Calculated properties

[r2SCAN meta-GGA] Rb2NbOCl5 (I4mm): volume = 27.8 Å³ per atom
[r2SCAN meta-GGA] IrCuBa2N2 (P42/mnm): volume = 20.0 Å³ per atom
[r2SCAN meta-GGA] YIrC2 (P4/nmm): volume = 13.1 Å³ per atom
[r2SCAN+rVV10] TlPb2Se2F (P3m1): volume = 26.0 Å³ per atom
[r2SCAN meta-GGA] NaTiON (Pmmn): volume = 13.1 Å³ per atom
[r2SCAN meta-GGA] InMg2Li2 (R3m): volume = 19.7 Å³ per atom
[r2SCAN meta-GGA] Sc3NiC4 (Immm): volume = 11.1 Å³ per atom
[r2SCAN meta-GGA] SnMgLaH (P-6m2): volume = 21.3 Å³ per atom